DFT results

With PET-OMat-S (machine-learned potential), we obtain for GeSi2 (P-3m1) a formation energy from the elements of 0.02 eV per atom.